Computed values

According to transition-state theory on r²SCAN+rVV10, bis(acetylacetonato)dioxomolybdenum adsorbed on a full inhibitor layer of acetic acid (bound by AcOH + NH2* → C2H3O2* + NH3; 4.3 per nm²) on a-Si₃N₄ with an areal density of 4.3 per nm² for NH₂ and 4.3 per nm² for NH (1.16 nm² cell) (remark: not checked against measurements; one patch of a glass that a learned potential made; the slab has a lower form; with estimated vibrations) has an Arrhenius activation energy of molecular desorption at 250 °C of 0.92 eV, a log10 of the pre-exponential factor for molecular desorption in s⁻¹ at 250 °C of 18.6, a log10 k_des (k_des in s⁻¹) for desorption of the intact molecule at 150 °C of 7.5, a log10 k_des (k_des in s⁻¹) for desorption of the intact molecule at 250 °C of 9.7 and a log10 k_des (k_des in s⁻¹) for desorption of the intact molecule at 350 °C of 11.1.
According to transition-state theory on ωB97M-V//r²SCAN+rVV10, Si3H8 adsorbed on amorphous Al2O3 with 7.2 OH per nm² (1.11 nm² cell) (remark: not checked against measurements; includes a surface proton's move; one patch of a glass that a learned potential made; the slab has a lower form) has an Arrhenius activation energy of molecular desorption at 250 °C of 0.82 eV, a log10 k_des (k_des in s⁻¹) for desorption of the intact molecule at 150 °C of 7.5, a log10 k_des (k_des in s⁻¹) for desorption of the intact molecule at 250 °C of 9.4, a log10 k_des (k_des in s⁻¹) for desorption of the intact molecule at 350 °C of 10.7 and a log10 k_des (k_des in s⁻¹) for desorption of the intact molecule at 450 °C of 11.5.
According to transition-state theory on optB88-vdW//r²SCAN+rVV10, tetrakis(ethylmethylamido)hafnium adsorbed on Cu (100), bare (1.01 nm² cell) (remark: not checked against measurements; crowded by its periodic images) has an Arrhenius activation energy of molecular desorption at 250 °C of 1.75 eV, a log10 k_des (k_des in s⁻¹) for desorption of the intact molecule at 150 °C of 1.8, a log10 k_des (k_des in s⁻¹) for desorption of the intact molecule at 250 °C of 5.8, a log10 k_des (k_des in s⁻¹) for desorption of the intact molecule at 350 °C of 8.5 and a log10 k_des (k_des in s⁻¹) for desorption of the intact molecule at 450 °C of 10.4.
According to transition-state theory on r²SCAN+rVV10, MoCl5 adsorbed on a full inhibitor layer of phenylphosphonic acid (bound by PhPO3H2 + OH* → PC6H6O3* + H2O; 3.4 per nm²), less one molecule per cell, on a-SiO₂ slab with 4.1 surface OH per nm² (1.45 nm² cell) (remark: not checked against measurements; one patch of a glass that a learned potential made; the slab has a lower form; with estimated vibrations) has an Arrhenius activation energy of molecular desorption at 400 °C of 1.79 eV, a log10 of the pre-exponential factor for molecular desorption in s⁻¹ at 400 °C of 17.6, a log10 k_des (k_des in s⁻¹) for desorption of the intact molecule at 250 °C of 0.3, a log10 k_des (k_des in s⁻¹) for desorption of the intact molecule at 400 °C of 4.2 and a log10 k_des (k_des in s⁻¹) for desorption of the intact molecule at 550 °C of 6.6.
According to transition-state theory on optB88-vdW//r²SCAN+rVV10, MoF6 adsorbed on a full inhibitor layer of aniline (bound by aniline → C6H6N* + ½ H2; 2.0 per nm²) on W (110), bare (1.48 nm² cell) (remark: not checked against measurements; with estimated vibrations) has an Arrhenius activation energy of molecular desorption at 400 °C of 3.74 eV, a log10 k_des (k_des in s⁻¹) for desorption of the intact molecule at 250 °C of -19.5, a log10 k_des (k_des in s⁻¹) for desorption of the intact molecule at 400 °C of -11.4 and a log10 k_des (k_des in s⁻¹) for desorption of the intact molecule at 550 °C of -6.4.
At the transition-state theory on ωB97M-V//r²SCAN+rVV10 level, H2 adsorbed on a full inhibitor layer of acetylacetone (enol) (bound by Hacac + OH* → C5H7O2* + H2O; 3.1 per nm²) on a-Ta₂O₅ slab with 4.7 surface OH per nm² (1.27 nm² cell) (remark: r2SCAN+rVV10 missed its lab check on layers' densities and losses; one patch of a glass that a learned potential made; the slab has a lower form) shows an Arrhenius activation energy of molecular desorption at 250 °C of 0.02 eV, a log10 k_des (k_des in s⁻¹) for desorption of the intact molecule at 150 °C of 12.2, a log10 k_des (k_des in s⁻¹) for desorption of the intact molecule at 250 °C of 12.3, a log10 k_des (k_des in s⁻¹) for desorption of the intact molecule at 350 °C of 12.3 and a log10 k_des (k_des in s⁻¹) for desorption of the intact molecule at 450 °C of 12.3.
According to transition-state theory on optB88-vdW//r²SCAN+rVV10, tris(dimethylamino)(methyl)silane adsorbed on Mo (110), bare (1.12 nm² cell) (remark: not checked against measurements) has an Arrhenius activation energy of molecular desorption at 250 °C of 1.39 eV, a log10 k_des (k_des in s⁻¹) for desorption of the intact molecule at 150 °C of 5.1, a log10 k_des (k_des in s⁻¹) for desorption of the intact molecule at 250 °C of 8.3, a log10 k_des (k_des in s⁻¹) for desorption of the intact molecule at 350 °C of 10.4 and a log10 k_des (k_des in s⁻¹) for desorption of the intact molecule at 450 °C of 11.9.
According to transition-state theory on r²SCAN+rVV10, MoO2Cl2 adsorbed on a full inhibitor layer of butylphosphonic acid (bound by BuPO3H2 + OH* → PC4H10O3* + H2O; 3.3 per nm²), less one molecule per cell, on a-HfO₂ slab with 6.7 surface OH per nm² (1.19 nm² cell) (remark: not checked against measurements; one patch of a glass that a learned potential made; with estimated vibrations) has an Arrhenius activation energy of molecular desorption at 400 °C of 1.04 eV, a log10 of the pre-exponential factor for molecular desorption in s⁻¹ at 400 °C of 18.1, a log10 k_des (k_des in s⁻¹) for desorption of the intact molecule at 250 °C of 8.1, a log10 k_des (k_des in s⁻¹) for desorption of the intact molecule at 400 °C of 10.4 and a log10 k_des (k_des in s⁻¹) for desorption of the intact molecule at 550 °C of 11.8.
According to transition-state theory on optB88-vdW//r²SCAN+rVV10, HfCl4 adsorbed on a full inhibitor layer of benzaldehyde (bound by benzaldehyde → C7H5O* + ½ H2; 2.5 per nm²), less one molecule per cell, on Ru (0001), bare (1.57 nm² cell) (remark: not checked against measurements; with estimated vibrations) has an Arrhenius activation energy of molecular desorption at 250 °C of 1.39 eV, a log10 k_des (k_des in s⁻¹) for desorption of the intact molecule at 150 °C of 1.0, a log10 k_des (k_des in s⁻¹) for desorption of the intact molecule at 250 °C of 4.2 and a log10 k_des (k_des in s⁻¹) for desorption of the intact molecule at 350 °C of 6.3.
According to transition-state theory on rev-vdW-DF2//r²SCAN+rVV10, MoO2Cl2 adsorbed on a full inhibitor layer of pyridine (bound by pyridine → C5H4N* + ½ H2; 4.5 per nm²) on bare (100) face of TiN (1.78 nm² cell) (remark: not checked against measurements; the adsorbed precursor is ionized, so this holds only at about one per cell; with estimated vibrations) has an Arrhenius activation energy of molecular desorption at 400 °C of 0.77 eV, a log10 k_des (k_des in s⁻¹) for desorption of the intact molecule at 250 °C of 9.0, a log10 k_des (k_des in s⁻¹) for desorption of the intact molecule at 400 °C of 10.7 and a log10 k_des (k_des in s⁻¹) for desorption of the intact molecule at 550 °C of 11.7.